Computed values

r2SCAN meta-GGA gives Ar interstitial migration in TiAl (#123) (at the energy maximum along the 3D migration pathway, 3 Ti and 3 Al around Ar, host Al pushed off regular sites) (remark: run without spin, though r2SCAN would give the crystal moments) a q_Bader(Ar) of -0.61 e and an argon atomic volume V from Bader partitioning of 15.8 Å3. r2SCAN+rVV10 predicts that one Ar atom in glassy Na2Si2O5 (at one cell's bottleneck, in a ring of 2 Na, 4 Si and 6 O atoms, centred 2.14 Å from the nearest atom of the undisturbed glass, closest contact Ar to O 2.58 Å, at the transition state) (remark: a learned potential made the glass) has a Bader effective charge of argon of -0.03 e, a max. glass-atom displacement of 0.50 angstrom and a glass strain energy of 0.74 eV.